DFT results

monoclinic Ru6Cu2IrCo6 (space group Cm), +1.6% uniaxial strain along [001] / PET-OMat-S (machine-learned potential) (remark: not the ground state) / strain energy E_s 3.189 meV/atom / longitudinal stress in uniaxial tension (+) or compression (−) 5.034 GPa
tetragonal CsNaOsO4 (space group I-4), +2% uniaxial strain along [001] / r2SCAN / strain energy E_s 0.377 meV/atom / longitudinal stress in uniaxial tension (+) or compression (−) 0.301 GPa
W2TiMoS8 (space group P3m1), +1.6% biaxial strain in the (0001) plane / LDA / strain energy E_s 7.200 meV/atom / avg. in-plane stress (+ = tension) 4.377 GPa
monoclinic Mo2Cr3C2 (space group C2/m), +2.4% uniaxial strain along [100], other dimensions held / r2SCAN / strain energy E_s 8.189 meV/atom / longitudinal stress in uniaxial tension (+) or compression (−) 10.34 GPa
monoclinic K2SnSeTe (space group P21/m), +2.25% uniaxial strain along [010], other dimensions held / PBEsol / strain energy E_s 1.963 meV/atom / longitudinal stress in uniaxial tension (+) or compression (−) 0.816 GPa
tetragonal UIr2Ge2 (space group I4/mmm), +2% biaxial strain in the (001) plane / HSE06 (remark: not the ground state; doubtful) / strain energy E_s 13.19 meV/atom / avg. in-plane stress (+ = tension) 5.638 GPa
orthorhombic PbSn2Se3 (space group Immm), +2.25% biaxial strain in the (001) plane / r2SCAN / strain energy E_s 7.918 meV/atom / avg. in-plane stress (+ = tension) 1.974 GPa
orthorhombic Y4CdAuZn2 (space group Pmm2), +0.75% biaxial strain in the (100) plane / SevenNet-0 (machine-learned potential) / strain energy E_s 0.620 meV/atom / avg. in-plane stress (+ = tension) 0.548 GPa
orthorhombic Co6Sn5Al (space group Cmmm), +3.6% biaxial strain in the (010) plane, other dimensions held / MACE-MPA-0 (machine-learned potential) / strain energy E_s 24.76 meV/atom / avg. in-plane stress (+ = tension) 6.181 GPa
D022 NbPd3, -3% biaxial strain in the (110) plane / PET-OMAD-S (machine-learned potential) / strain energy E_s 32.39 meV/atom / avg. in-plane stress (+ = tension) -11.84 GPa
monoclinic Mg2Cd4Se2S3Te (space group Cm), +1.8% shear strain between [100] and [010] / SevenNet-l3i5+D3(BJ) (machine-learned potential) / strain energy E_s 0.431 meV/atom / shearing stress (τ) 0.284 GPa
hexagonal PrNi5 (space group P6/mmm), +2.4% biaxial strain in the (0001) plane / CHGNet 0.3.0 (machine-learned potential) / strain energy E_s 8.782 meV/atom / avg. in-plane stress (+ = tension) 3.874 GPa
cubic U3Sb4 (space group I-43d), +0.8% biaxial strain in the (111) plane / PET-OMat-S+D3(BJ) (machine-learned potential) / strain energy E_s 1.223 meV/atom / avg. in-plane stress (+ = tension) 0.942 GPa
monoclinic ordered MgGeP1.5As0.5 (space group Pm), -3% uniaxial strain along [001], other dimensions held / r2SCAN / strain energy E_s 7.237 meV/atom / longitudinal stress in uniaxial tension (+) or compression (−) -3.422 GPa
In2Ga5P7 (space group R3m), +4.5% uniaxial strain along [0001], other dimensions held / PET-OMAD-S (machine-learned potential) / strain energy E_s 18.91 meV/atom / longitudinal stress in uniaxial tension (+) or compression (−) 6.068 GPa
LiH3O2 (space group C2/m), -0.75% biaxial strain in the (001) plane / LDA / strain energy E_s 0.164 meV/atom / avg. in-plane stress (+ = tension) -0.485 GPa